DFT results

rVV10 predicts that Bi3SbS4Br4 (space group P1) (+2.4% biaxial strain in the (100) plane, other dimensions held) (remark: without LO-TO splitting) has a highest-frequency Γ mode without LO–TO splitting of 291 1/cm.

r2SCAN+rVV10 predicts that ZnNi<sub>2</sub>V<sub>2</sub>O<sub>8</sub> (space group Cmce, no. 64) has a magnetic moment per atom of 0.31 μ_B/atom.

PET-OMat-S (machine-learned potential) gives AuAlS<sub>2</sub> (space group C2/c, no. 15) an atomic volume of 19.4 Å³ per atom.

PBEsol+DMFT gives HfTiZn<sub>2</sub> (space group P4/mmm, no. 123) a maximum long-time d-shell magnetic moment in the paramagnetic phase of 0.424 μ_B, a largest instantaneous d-shell magnetic moment of 1.748 μ_B and a mass enhancement m*/m of 1.277.

MS-B86bl predicts that AuCu<sub>4</sub> (space group I4/mmm, no. 139) has a density of states within about 0.2 eV of the Fermi energy of 0.307 states/eV per atom.

DFT (PBEsol) gives Zr2TiPtSi4 (space group Pm) (on the lattice of Zr2TiNiSi4) an electron-phonon coupling parameter of 0.534 and a mean free path l<sub>e</sub> of conduction electrons at 300 K of 3.808 nm.

rVV10 gives TiAsPS<sub>6</sub> (space group R3, no. 146) a formation energy of -0.56 eV per atom.

DFT (PBEsol) predicts that Nb<sub>3</sub>W<sub>2</sub>Mo (space group P2/m, no. 10) (+0.75% [001] uniaxial strain) has an atomic volume of 16.5 Å³ per atom.

r2SCAN meta-GGA predicts that Be2STe (space group I-42d) (+2.4% biaxial strain in the (001) plane) has a lowest q = 0 optical phonon frequency ν<sub>opt</sub> (minus sign if imaginary) of 126.5 1/cm, a direction-averaged optical dielectric constant of 6.122, a long-wavelength refractive index n<sub>∞</sub> averaged over polarisation directions of 2.474 and a Δn (n<sub>e</sub> − n<sub>o</sub>) of -0.029.

optPBE-vdW gives LiCaZn4Ga2Al2 (space group C222) an atomic volume of 19.0 Å³ per atom.

DFT (PBEsol) gives HfZrO<sub>4</sub> (space group Pmn2<sub>1</sub>, no. 31) (+3% [100] uniaxial strain) a static dielectric constant ε<sub>0</sub> of 28.3. Measurements on Hf0.5Zr0.5O2 (alloy, Pca21) find a static permittivity of 33.66 (at 100 kHz, 12 nm ALD ferroelectric film between TiN electrodes, annealed at 500 °C, from butterfly-shaped voltage sweep, capacitance-voltage).

r2SCAN meta-GGA gives Cr<sub>2</sub>Co (space group Fd-3m, no. 227) ((111) plane strained biaxially by -0.5%) a lowest q = 0 optical phonon frequency ν<sub>opt</sub> (minus sign if imaginary) of 140.7 1/cm.

SOGGA predicts that MnCo (space group Pmma, no. 51) (8 GPa) has an atomic volume of 9.7 Å³ per atom.

r2SCAN meta-GGA gives TaCu<sub>2</sub>Ga<sub>3</sub> (space group P4/mmm, no. 123) a ρλ along the c-axis of 11.27 10⁻¹⁶ Ω m².

r2SCAN meta-GGA gives MgTiAgIn (space group P4mm) a phonon resistivity ρ<sub>ph</sub> perpendicular to c at T = 300 K of 25.57 μΩ·cm, a ρ<sub>c</sub> (phonon-limited, 300 K) of 22.75 μΩ·cm, an electron-phonon coupling parameter of 0.332 and a mean free path l<sub>e</sub> of conduction electrons at 300 K of 6.102 nm.

r2SCAN meta-GGA predicts that Pb<sub>3</sub>HgS<sub>3</sub>Te (space group Pmm2, no. 25) has a lowest q = 0 optical phonon frequency ν<sub>opt</sub> (minus sign if imaginary) of -27.27 1/cm.

AM05 gives KLi2Sb (space group R-3m) a calculated minimum direct band gap of 0.669 eV.

DFT (PBEsol) gives CsRbK<sub>2</sub>I<sub>4</sub> (space group P2/m, no. 10) a lowest q = 0 optical phonon frequency ν<sub>opt</sub> (minus sign if imaginary) of 24.00 1/cm, a direction-averaged optical dielectric constant of 2.924 and a long-wavelength refractive index n<sub>∞</sub> averaged over polarisation directions of 1.710.

DD-RSH-CAM predicts that Cs<sub>2</sub>Cd<sub>2</sub>SnTe<sub>4</sub> (space group C2/m, no. 12) has a calculated minimum direct band gap of 2.152 eV.

r2SCAN meta-GGA predicts that AuAg<sub>3</sub> (space group I4/mmm, no. 139) has a lattice constant a of 4.109 Å, a c of 8.213 Å, a volumetric mass density of 12.47 g/cc, an average nearest-neighbor distance of 2.905 Å, a minimum distance from Ag to its nearest neighbors of 2.905 Å and a longest Ag bond length in the first coordination shell of 2.906 Å.

PBEsol+D3(BJ) predicts that KCdP (space group P4/nmm, no. 129) has an atomic volume of 23.5 Å³ per atom.

DFT-LDA predicts that CaCu<sub>4</sub>As<sub>2</sub> (space group R-3m, no. 166) has an atomic volume of 15.1 Å³ per atom.

PET-OMAD-S (machine-learned potential) gives Zr<sub>4</sub>Bi<sub>3</sub>AsSe<sub>4</sub> (space group Cm, no. 8) a formation energy of -0.85 eV per atom.

rSCAN gives Si<sub>5</sub>C<sub>3</sub> (space group I-42m, no. 121) a calculated band gap of 0.46 eV.

r2SCAN meta-GGA predicts that AgZr (space group P-3m1, no. 164) has a phonon resistivity ρ<sub>ph</sub> perpendicular to c at T = 300 K of 54.59 μΩ·cm, a ρ<sub>c</sub> (phonon-limited, 300 K) of 63.87 μΩ·cm, an electron-phonon coupling parameter of 0.868 and a mean free path l<sub>e</sub> of conduction electrons at 300 K of 3.670 nm.

MS0 gives Cs<sub>2</sub>Rb<sub>3</sub>LiF<sub>6</sub> (space group C2, no. 5) (remark: doubtful) a hole effective mass (harmonic mean over directions) of 4.100 mₑ.

MACE-MPA-0 (machine-learned potential) predicts that SrNiAlGe<sub>2</sub> (space group I4mm, no. 107) has a formation energy of -0.46 eV per atom.

r2SCAN meta-GGA gives Sn<sub>2</sub>TaS<sub>3</sub>Te<sub>3</sub> (space group P3m1, no. 156) (remark: doubtful: it includes the strain energy of another functional's geometry) a formation energy of -0.38 eV per atom.

rVV10 gives TaNb3Se2 (space group P4mm) (+3% biaxial strain in the (001) plane) a density of states within about 0.2 eV of the Fermi energy of 0.604 states/eV per atom, an E<sub>strain</sub> of 31.90 meV per atom and a mean biaxial stress (tension positive) of 8.362 GPa.

SevenNet-0 (machine-learned potential) predicts that NbWIr<sub>2</sub> (space group Pmmm, no. 47) has a formation energy of -0.48 eV per atom.

HSE06 hybrid DFT predicts that In<sub>2</sub>GaBSb<sub>2</sub>P<sub>2</sub> (space group Pmm2, no. 25) has an atomic volume of 24.3 Å³ per atom.

r2SCAN meta-GGA gives MgScNO (space group Pmma, no. 51) a volumetric mass density of 3.340 g/cc, an average nearest-neighbor distance of 2.055 Å, a lattice constant a of 4.392 Å, a b lattice parameter of 3.728 Å, a c of 6.028 Å and a ⟨d⟩ from the Sc site to its 4 NNs of 2.122 Å.